Calculated properties

| Compound | System | Theory | Atoms-in-molecules (AIM) charge on Na [e] | Shortest sodium–sulfur distance [Å] |
|---|---|---|---|---|
| one Na adatom on free-standing monolayer 1H-MoS2 with a 21.8° pentagon-heptagon tilt boundary containing S-S bonds | at its adsorption site | r²SCAN+rVV10 | 0.91 | 2.77 |